formula, system, method, remark, O 1s XPS binding energy shift vs. the mean over O atoms in the defect-free film [eV]
amorphous ternary oxide containing indium and gallium in a mole ratio of 2 to 1, "O atom (of a hydroxyl; neighbours In at 2.16 Å (which has 5 O), In at 2.21 Å (6 O); H at 0.971 Å; 0.97 Å from the defect) at interstitial H (charge -1; as a hydroxyl; nearest metals In at 2.8 Å, In at 2.9 Å, Ga at 2.9 Å, In at 3.0 Å and In at 3.1 Å)", LAK ΔSCF on r²SCAN geometries, "a learned potential made the glass; metals trap two of the electrons, and in HSE06 such forms are almost never as stable as charge +1; includes a lasting rearrangement of the glass; without the cell's charged background, about 0.2 eV higher per unit of positive charge", 1.49